Simulation summary

DFT (r2SCAN) run on monoclinic hafnium oxide, Hf monovacancy, net spin 1 μB at charge +1 and 0 μB at charge 0 (remark: the same atoms are lower as another defect; this method missed its lab check) finished: ε(0/+1) − E_v = 0.11 eV, E_c − ε(0/+1) = 4.48 eV
r2SCAN+rVV10 with HSE06 band edges run on rhombohedral germanium telluride, Ta substitutional on Ge (remark: spin-orbit coupling matters here, and is left out; less sure for a partly filled d or f shell; a charge may not be stable; this method missed its lab check) finished: ε(+2/+3) − E_v = 0.18 eV, E_c − ε(+2/+3) = 0.54 eV, ε(+1/+2) − E_v = 0.20 eV, E_c − ε(+1/+2) = 0.52 eV
r2SCAN+rVV10 run on an adatom of Au on free-standing monolayer SnS (puckered) (remark: such values missed their lab check) finished: ε(0/+1) − E_v = 0.73 eV, E_c − ε(0/+1) = 1.14 eV, Fermi-level position of the +1/0 charge-state transition, with the vacuum level as zero = -4.23 eV, ε(-1/0) − E_v = 1.11 eV, E_c − ε(-1/0) = 0.76 eV, Fermi-level position of the 0/-1 charge-state transition, with the vacuum level as zero = -3.84 eV
DD-r2SCAN run on β-Ga2O3 (C2/m), vacancy of Ga, on the Ga site with 4 O neighbours at a mean 1.84 Å, net spin 1 μB at charge -2 and 0 μB at charge -3, in a metastable form at charge -2 (remark: one charge is never the lowest (negative U)) finished: ε(-3/-2) − E_v = 2.61 eV, E_c − ε(-3/-2) = 2.93 eV
DFT (r2SCAN) run on boron nitride (F-43m), vacancy–C complex (V_N–C_N), in its lowest form at each charge (remark: not checked against measurements) finished: ε(+1/+2) − E_v = 0.58 eV, rate of change with pressure of E_T − E_V for the (+2/+1) level = -15 meV/GPa, pressure coefficient of the (+2/+1) transition level relative to the conduction band, as depth below the CBM = 19 meV/GPa
DD-RSH-CAM run on GeSi3 (P-4m2), Mn substitutional on Ge, an ordered alloy (remark: less sure for a partly filled d or f shell; a charge may not be stable; this method missed its lab check) finished: ε(0/+1) − E_v = 0.05 eV, E_c − ε(0/+1) = 0.84 eV
hybrid DFT (HSE06) run on 3C-silicon carbide (F-43m), vacancy–vacancy complex (V_Si–V_C), in its lowest form at each charge (remark: not checked against measurements) finished: ε(0/+1) − E_v = 1.12 eV, rate of change with pressure of E_T − E_V for the (+1/0) level = -11 meV/GPa, pressure coefficient of the (+1/0) transition level relative to the conduction band, as depth below the CBM = 9 meV/GPa
rev-vdW-DF2 run on Y_Mo in free-standing monolayer 2H-MoS2 (remark: such values missed their lab check) finished: ε(0/+1) − E_v = -0.15 eV, E_c − ε(0/+1) = 1.88 eV, Fermi-level position of the +1/0 charge-state transition, with the vacuum level as zero = -6.31 eV, ε(-1/0) − E_v = 0.65 eV, E_c − ε(-1/0) = 1.07 eV, Fermi-level position of the 0/-1 charge-state transition, with the vacuum level as zero = -5.51 eV
r2SCAN+rVV10 with spin–orbit coupling run on Mn substitutional at the Hf site of freestanding single-layer 1T-HfSe2 (remark: such values missed their lab check) finished: ε(-1/0) − E_v = 0.33 eV, E_c − ε(-1/0) = 0.45 eV, Fermi-level position of the 0/-1 charge-state transition, with the vacuum level as zero = -5.39 eV, ε(-2/-1) − E_v = 0.85 eV, E_c − ε(-2/-1) = -0.07 eV, Fermi-level position of the -1/-2 charge-state transition, with the vacuum level as zero = -4.86 eV
G0W0 from r2SCAN + r2SCAN relaxation energies run on monoclinic zirconia, As in an interstitial position (remark: a lower state may be missing; an unsure finite-size correction; the host's gap may be too narrow; not converged with the cell's size; not checked against measurements) finished: ε(+3/+5) − E_v = 1.21 eV
hybrid DFT (HSE06) run on Ni interstitial impurity inside a free-standing trigonal-prismatic (2H) MoSe2 monolayer (remark: the same atoms are lower as another defect; such values missed their lab check) finished: ε(0/+1) − E_v = -0.20 eV, E_c − ε(0/+1) = 2.18 eV, Fermi-level position of the +1/0 charge-state transition, with the vacuum level as zero = -5.93 eV, ε(-1/0) − E_v = 1.85 eV, E_c − ε(-1/0) = 0.13 eV, Fermi-level position of the 0/-1 charge-state transition, with the vacuum level as zero = -3.87 eV
hybrid DFT (HSE06) run on hexagonal lanthanum oxide, vacancy–F complex (V_La–F_O), in its lowest form at each charge (remark: not checked against measurements) finished: ε(-3/-2) − E_v = 5.24 eV
hybrid DFT (HSE06) run on 2H-WS2 (P63/mmc), Ag on W's site (remark: a less sure level; less sure for a partly filled d or f shell) finished: ε(-1/0) − E_v = 0.45 eV, E_c − ε(-1/0) = 1.14 eV
r2SCAN with HSE06 band edges run on zinc-blende AlAs (F-43m), interstitial Cr (remark: a lower state may be missing; less sure for a partly filled d or f shell; a charge may not be stable) finished: ε(+1/+2) − E_v = 0.14 eV, E_c − ε(+1/+2) = 1.95 eV
hybrid DFT (HSE06) run on magnesium aluminate spinel (Fd-3m), Li substitutional on Mg (remark: a lower state may be missing; a charge may not be stable; the carriers may be the host's own; the host's gap may be too narrow; not checked against measurements) finished: ε(0/+1) − E_v = 0.03 eV, E_c − ε(0/+1) = 7.15 eV
hybrid DFT (HSE06) run on anosovite-type tantalum(V) nitride, Cr in an interstitial position (remark: a lower state may be missing; less sure for a partly filled d or f shell; this method missed its lab check) finished: ε(+2/+3) − E_v = 0.86 eV, E_c − ε(+2/+3) = 1.41 eV, ε(+1/+2) − E_v = 2.26 eV, E_c − ε(+1/+2) = 0.01 eV
r2SCAN+rVV10 run on Sn on In's site beside a vacancy of Se in free-standing monolayer InSe (remark: such values missed their lab check) finished: ε(-1/0) − E_v = 1.53 eV, E_c − ε(-1/0) = 0.54 eV, Fermi-level position of the 0/-1 charge-state transition, with the vacuum level as zero = -4.74 eV
HISS run on β-silicon nitride, vacancy–Si complex (V_N–Si_N), on the N site with 3 Si neighbours at a mean 1.73 Å and the N site with 3 Si neighbours at a mean 1.74 Å, net spin 1 μB at charge +1 and 0 μB at charge 0, in a metastable form at charge +1 (remark: this method missed its lab check) finished: ε(0/+1) − E_v = 1.95 eV, E_c − ε(0/+1) = 4.68 eV
DD-RSH-CAM run on tetragonal barium titanate, As substitutional on Ba (remark: the perfect host is probably unstable at 0 K; the carriers may be the host's own; a charge may not be stable) finished: ε(+2/+3) − E_v = 0.92 eV, E_c − ε(+2/+3) = 3.44 eV
r2SCAN with HSE06 band edges + a polaron self-interaction correction run on Si2ON2 (Cmc21), Zr on Si's site (remark: less sure for a partly filled d or f shell; the host's gap may be too narrow) finished: ε(0/+1) − E_v = 0.52 eV, E_c − ε(0/+1) = 6.09 eV
hybrid DFT (HSE06) run on Ir on Pt's site beside a vacancy of Se in free-standing monolayer 1T-PtSe2 (remark: such values missed their lab check) finished: ε(0/+1) − E_v = 0.24 eV, E_c − ε(0/+1) = 1.74 eV, Fermi-level position of the +1/0 charge-state transition, with the vacuum level as zero = -5.90 eV, ε(-1/0) − E_v = 1.18 eV, E_c − ε(-1/0) = 0.80 eV, Fermi-level position of the 0/-1 charge-state transition, with the vacuum level as zero = -4.96 eV
r2SCAN+rVV10 run on Mo on Se's site in free-standing monolayer MoSSe (Janus 2H) (remark: such values missed their lab check) finished: ε(0/+1) − E_v = 0.38 eV, E_c − ε(0/+1) = 1.29 eV, Fermi-level position of the +1/0 charge-state transition, with the vacuum level as zero = -5.50 eV, ε(-1/0) − E_v = 1.33 eV, E_c − ε(-1/0) = 0.34 eV, Fermi-level position of the 0/-1 charge-state transition, with the vacuum level as zero = -4.55 eV
hybrid DFT (HSE06) run on rutile germanium dioxide (P42/mnm), Ru in an interstitial position (remark: a lower state may be missing; less sure for a partly filled d or f shell; the host's gap may be too narrow; this method missed its lab check) finished: ε(+3/+4) − E_v = 0.54 eV, E_c − ε(+3/+4) = 3.26 eV, ε(+2/+3) − E_v = 1.50 eV, E_c − ε(+2/+3) = 2.30 eV
DD-RSH-CAM run on cubic yttrium oxide (Ia-3), Cu in an interstitial position (remark: a lower state may be missing; the guest may have taken a host atom's site; the carriers may be the host's own; less sure for a partly filled d or f shell; the host's gap may be too wide; this method missed its lab check) finished: ε(-1/+1) − E_v = 5.74 eV, E_c − ε(-1/+1) = 1.34 eV
r2SCAN with HSE06 band edges run on sapphire (alumina), Cu substitutional on Al (remark: less sure for a partly filled d or f shell; the host's gap may be too narrow; this method missed its lab check) finished: ε(0/+1) − E_v = 1.04 eV, E_c − ε(0/+1) = 7.07 eV, ε(-1/0) − E_v = 3.21 eV, E_c − ε(-1/0) = 4.90 eV, ε(-2/-1) − E_v = 5.16 eV, E_c − ε(-2/-1) = 2.95 eV
DD-r2SCAN run on HZO (Pc), Cu substitutional on Hf, net spin 3 μB at charge +2 and 4 μB at charge +1, in a metastable form at charge +2 (remark: the same atoms are lower as another defect; may be a broken-symmetry spin state; one charge is never the lowest (negative U); the spin is unsure; the host itself traps this carrier about as well) finished: ε(+1/+2) − E_v = 0.77 eV, E_c − ε(+1/+2) = 5.56 eV
DD-RSH-CAM run on YAl3N4 (Cm), As substitutional on N, an ordered alloy, on the 2a site with 4 Al neighbours at a mean 2.02 Å (remark: a lower state may be missing; the carriers may be the host's own; a charge may not be stable) finished: ε(+3/+4) − E_v = 0.49 eV, E_c − ε(+3/+4) = 3.77 eV
DD-r2SCAN run on hexagonal gallium nitride, Ru substitutional on Ga, net spin 1 μB at charge +2 and 0 μB at charge +1 finished: ε(+1/+2) − E_v = 0.71 eV, E_c − ε(+1/+2) = 2.98 eV
hybrid DFT (HSE06) run on C (Fd-3m), Y on C's site, in its lowest form at each charge finished: ε(-1/0) − E_v = 2.38 eV, rate of change with pressure of E_T − E_V for the (0/-1) level = 3 meV/GPa, pressure coefficient of the (0/-1) transition level relative to the conduction band, as depth below the CBM = 3 meV/GPa
rev-vdW-DF2 run on W substitutional at the Zr site of freestanding single-layer 1T-ZrS2 (remark: such values missed their lab check) finished: ε(-1/0) − E_v = 0.96 eV, E_c − ε(-1/0) = 0.18 eV, Fermi-level position of the 0/-1 charge-state transition, with the vacuum level as zero = -5.63 eV
DFT (r2SCAN) run on zinc-blende SiGe (F-43m), P on Ge's site next to P on Si's site, an ordered alloy, in its lowest form at each charge (remark: not checked against measurements) finished: ε(0/+1) − E_v = 0.32 eV, rate of change with pressure of E_T − E_V for the (+1/0) level = 7 meV/GPa, pressure coefficient of the (+1/0) transition level relative to the conduction band, as depth below the CBM = -25 meV/GPa
DFT (r2SCAN) run on diamond cubic silicon (Fd-3m), substitutional Ti impurity, net spin 0 μB at charge 0 and 1 μB at charge -1 (remark: one charge would lose its carrier to a band; this method missed its lab check) finished: ε(-1/0) − E_v = 0.80 eV, E_c − ε(-1/0) = -0.03 eV [experiment: Si (Fd-3m): defect level above the valence band = 0.26 eV (for Ti, acceptor), defect level below the conduction band = 0.09 eV (single crystal, for Ti, acceptor, -/0, DLTS)]